compound  space group  functional  remark  result
dicobalt germanide (Co2Ge)  Pnma, no. 62  HSE06 hybrid DFT  doubtful: the cells may be in different spin or electronic states, so their differences needn't come from the stated change  DOS near EF (about ±0.4 eV) 0.193 states/eV per atom; spin polarisation of the electronic states near the Fermi level 19.98 %; maximum site-projected spin moment 1.608 Bohr magnetons
Fe2CoPt7Ni4  P4mm, no. 99  SevenNet-l3i5 (machine-learned potential)  -  B0 180 GPa